DFT results

compound & space group & theory & result \\
\hline
Ba$_{3}$ScRu$_{2}$O$_{9}$ & P$\bar{3}$m1, trigonal & DFT-r2SCAN & distance between the nearest ruthenium and oxygen atoms 1.95 Å; distance between the nearest scandium and oxygen atoms 2.10 Å; distance between the nearest barium and oxygen atoms 2.85 Å \\
Y$_{3}$ScNi$_{8}$ & R3m, rhombohedral & DFT-r2SCAN & first-neighbor distance r(Ni–Ni) 2.46 Å; distance between the nearest yttrium and nickel atoms 2.85 Å; distance between the nearest scandium and nickel atoms 2.86 Å \\